Calculations on Ga5PdSc3 in P-62m, #189 with DFT (PBEsol) yield a bulk resistivity at room temperature of 28.5 uOhm cm.